DFT results

CoMnP (space group P-62m, hexagonal), Amm2 starting geometry
functional: PBEsol
density of states within about 0.2 eV of the Fermi level: 0.605 states/eV per atom
spin polarisation near the Fermi level: -19.69 %
largest spin moment on one atom: 2.602 μB
energy relative to the P-62m structure: 0.17 meV/atom

Ti5NbN6 (space group P-3m1, trigonal)
functional: TPSS
density of states within about 0.4 eV of the Fermi level: 0.423 states/eV per atom